Calculated properties

[HSE06 hybrid DFT] intermetallic Hf2Au3Cu, thin film exposing the (110) face, t ≈ 7 Å, outermost Au atoms replaced with Hg: near-Fermi-level density of states (DOS, window half-width ≈ 0.2 eV) = 0.234 states/eV per atom
[GGA-PBEsol] (311)-oriented L12 VRh3 surface, d_slab = 5.7 Å: near-Fermi-level density of states (DOS, window half-width ≈ 0.2 eV) = 1.142 states/eV per atom
[optPBE-vdW] intermetallic Ni2AgIn2, thin film exposing the (0001) face, thickness: approx. 10 Å, indexing: ordered cell, substitution: Al for outermost In: near-Fermi-level density of states (DOS, window half-width ≈ 0.2 eV) = 0.589 states/eV per atom
[BEEF-vdW] Ti2TaNb8, (001) film, about 12 Å thick (on the ordered crystal's own axes), with Zr for the outermost Nb: near-Fermi-level density of states (DOS, window half-width ≈ 0.2 eV) = 1.466 states/eV per atom
[DFT-LDA] FeAu4, (101) film, about 8 Å thick ({551} on the underlying cubic axes): near-Fermi-level density of states (DOS, window half-width ≈ 0.2 eV) = 0.653 states/eV per atom, DOS spin polarization near EF = -47.33 %, maximum spin magnetic moment on a single atom = 2.999 μB
[HSE06 hybrid DFT] intermetallic MnFe4Ni (Amm2): near-Fermi-level density of states (DOS, window half-width ≈ 0.2 eV) = 0.300 states/eV per atom, DOS spin polarization near EF = -25.27 %, maximum spin magnetic moment on a single atom = 3.586 μB
[AM05] (010)-oriented Ge3C surface (Imm2), d_slab = 11.8 Å (remark: doubtful): near-Fermi-level density of states (DOS, window half-width ≈ 0.2 eV) = 0.365 states/eV per atom
[r2SCAN meta-GGA] manganese iron hafnium silicide MnFeHfSi2 (I-4m2), (100) slab, d_slab = 5.5 Å: near-Fermi-level density of states (DOS, window half-width ≈ 0.2 eV) = 0.638 states/eV per atom, DOS spin polarization near EF = 6.29 %, maximum spin magnetic moment on a single atom = 3.410 μB
[MVS] (10-10)-oriented intermetallic Ba2Mg6Sn3 surface (P-62m), d_slab = 15.1 Å: near-Fermi-level density of states (DOS, window half-width ≈ 0.2 eV) = 0.277 states/eV per atom
[vdW-DF3-opt1] (001)-oriented intermetallic V2RhPd2 surface (I4/mmm), d_slab = 9.4 Å: near-Fermi-level density of states (DOS, window half-width ≈ 0.2 eV) = 0.747 states/eV per atom
[r2SCAN+D3(BJ)-ATM] NbPd8 (I4/mmm), (100) surface, 16.5 Å film: near-Fermi-level density of states (DOS, window half-width ≈ 0.2 eV) = 0.833 states/eV per atom
[HSE06 hybrid DFT] Ti3PdAl2 (Cmmm), (100) surface, 7.6 Å film: near-Fermi-level density of states (DOS, window half-width ≈ 0.2 eV) = 0.753 states/eV per atom